crystal & symmetry & expt. & theory & result \\
\hline
Y$_{4}$Te$_{4}$O$_{26}$S$_{4}$ & P-1, No. 2 & - & r2SCAN shifted to the HSE06 gap & index of refraction at 589 nm along a principal axis tilted 29° from b 1.74; refractive index at 589 nm in a direction 19° from the a axis 1.80; n (λ = 589 nm, E at 13° to c) 1.84 \\
Na$_{2}$KSb & Fm-3m, No. 225 & - & r2SCAN+rVV10 & energy separation ΔE to the next valence band 0.00 eV \\
(H$_{3}$O)Br·H$_{2}$O & P2$_{1}$/c, No. 14 & - & r2SCAN+rVV10 & average Bader volume of O 18.3 Å³; average Bader volume of H 1.9 Å³; average Bader volume of Br 38.6 Å³ \\
Gd3(BO3)2F3 & C2/c & - & r2SCAN shifted to the HSE06 gap & RI at 589 nm (along a) 1.72; refractive index along the b axis at 589 nm 1.73; RI (λ = 589 nm, ⊥ ab plane) 1.75 \\
AgTaO(SeO3)2 & Cmcm & - & r2SCAN+rVV10 & electron m* (∥ c) 0.61 m0; m$_{e}$*[100] 3.5 m0; m$_{e}$*[010] 3.7 m0 \\
Pt$_{4}$La$_{2}$B & P2$_{1}$/m, No. 11 & - & r²SCAN & L* 75; CIELAB red-green coordinate a* 2; b* (CIELAB color) 1; C* 3 \\
C$_{5}$H$_{16}$Cl$_{2}$O$_{9}$P$_{2}$Zn & P-1, No. 2 & - & r2SCAN+rVV10 & m$_{e}$* (DOS) 9.7 m0; CB effective density of states at 300 K 7.6e+20 cm⁻³; energy separation to the next conduction band 0.00 eV; m$_{h}$* 19 m0; hole DOS mass m$_{dh}$ 12 m0; effective DOS N$_{v}$ (T = 300 K) 1e+21 cm⁻³ \\
SnTiF$_{6}$ & C2/c, No. 15 & - & r²SCAN & energy above the hull (EAH) 7 meV atom⁻¹; cohesion energy 4.85 eV atom⁻¹; theoretical density 3.96 g/cm^3; spin-orbit-corrected formation energy per atom -3.198 eV atom⁻¹ \\
Au$_{2}$Ba$_{13}$ & P-1, No. 2 & - & r²SCAN & n(Ba 5p) per atom summed over filled states 6.0; centre of gravity of the occupied Ba 5p states with respect to the top of the valence band -14.79 eV; n(Au 5d) per atom summed over filled states 9.8; centre of gravity of the occupied Au 5d states with respect to the top of the valence band -4.90 eV \\
TiTaZn & Cmme & - & r²SCAN & net magnetization 0.0 μ_B/atom \\
CsPbAsCl6 & P312 & - & r2SCAN+rVV10 & Cs-site V$_{zz}$ -4.07 ×10²¹ V/m²; quadrupole asymmetry parameter for cesium 0.00; Cs quadrupolar coupling constant C$_{Q}$ (absolute value) 0.338 MHz; Cs NQR frequency ν$_{NQR}$ (highest line) 0.072 MHz; Pb-site V$_{zz}$ 6.76 ×10²¹ V/m²; quadrupole asymmetry parameter for lead 0.00 \\
BiSnAu$_{2}$ & R3m, No. 160 & - & r2SCAN+rVV10 & unscreened free-electron (Drude) plasma energy 7.16 eV; smallest principal value of unscreened ħω_p 6.83 eV; first (lowest) plasmon energy 10.41 eV; quasi-static Q$_{LSPR}$ (−ε$_{1}$/ε$_{2}$) at 633 nm 0.95; fraction of incident sunlight absorbed by an opaque specimen 23 %; visible light transmittance of a 10 nm film 16 % \\
AuCu$_{2}$Cs$_{2}$I$_{6}$ & C2/m, No. 12 & - & r2SCAN+rVV10 & shortest Cu–I distance 2.50 Å; shortest Au–I distance 2.77 Å; shortest Cs–Au distance 3.68 Å \\
C8H8O3 & P-1 & - & HSE & calculated E$_{gap}$ 3.6 eV \\
Pt$_{2}$PaCsSb$_{2}$ & P-3m1, No. 164 & - & r2SCAN+rVV10 & formation enthalpy -0.8 eV atom⁻¹ \\
niobium pentafluoride (NbF$_{5}$) & Pnma, No. 62 & NbF5 (monoclinic, C2/m): density = 3.54 g/cm³ (single crystal) & r2SCAN+rVV10 & energy above the hull (EAH) 25 meV atom⁻¹; cohesion energy 5.20 eV atom⁻¹; theoretical density 3.37 g/cm^3 \\